DFT results

Formula & System & Functional & Remark & Result \\
\hline
reaction [YF₂(H₂O)₆]⁺ + F⁻ ⇌ [YF₃(H₂O)₄] + 2 H₂O in aqueous solution & - & PBE0-D3(BJ)/SMD//B3LYP-D4 with 12 explicit outer waters & the same calculation in ωB97M-V/SMD missed its lab check; the method's mean absolute error on like measurements is 2.2 log units & log K for binding at 25 °C 3.9 \\
reaction Ni(Cp)* → Ni(cyclo[CCHCHCHCH])* + H* on Al/Ni-terminated NiAl(110) precovered with 3.2 I per nm² & supercell area of 0.94 nm² & harmonic transition-state theory on rev-vdW-DF2 & this method missed its lab check on clean surfaces' barriers; the barrier may be too high, as the path starts above the reactants' lowest state & 200 °C forward rate constant, log10(k/s⁻¹) -6.9; 300 °C forward rate constant, log10(k/s⁻¹) -3.5; 400 °C forward rate constant, log10(k/s⁻¹) -1.1; log10 of the reverse rate coefficient in s⁻¹ per surface site at 300 °C, for unit coverages of the reacting species 4.3 \\
Al(CH₃)_ads + H_ads → Al_ads + CH₄_ads on the (111) surface of rhodium & - & harmonic transition-state theory on optB88-vdW//rev-vdW-DF2 & the same calculation in rev-vdW-DF2 missed its lab check on barriers & log₁₀(k_1/s⁻¹), forward step, per site with θ = 1 for each adsorbed reactant, T = 200 °C -4.8; log₁₀(k_1/s⁻¹), forward step, per site with θ = 1 for each adsorbed reactant, T = 300 °C -1.8; log₁₀(k_1/s⁻¹), forward step, per site with θ = 1 for each adsorbed reactant, T = 400 °C 0.4; log10 of the reverse rate coefficient in s⁻¹ per surface site at 300 °C, for unit coverages of the reacting species 2.1 \\
post-reactive complex in the gas-phase reaction of PtCl₂(CO)₂ with HCOOH to give Pt(HCOO)Cl(CO)₂ and HCl & total electron spin 0 & ωB97X-D3(BJ) & - & distance between the Pt and Cl atoms whose bond is broken in the reaction 3.55 Å; Pt-Cl Mayer bond order (bond broken by the reaction) 0.09; distance between the H and O atoms whose bond is broken in the reaction 1.81 Å; H-O Mayer bond order (bond broken by the reaction) 0.05; d(Pt–O) for the bond formed by the reaction 2.01 Å; platinum-oxygen bond order from Mayer analysis for the bond that the reaction forms 0.60 \\